Computed values

Within r2SCAN meta-GGA, Ti2RuZn (P4/mmm) (-2% uniaxial strain along [001]) is found to have a lowest optical phonon frequency at Γ (imaginary shown as negative) of 159.8 1/cm.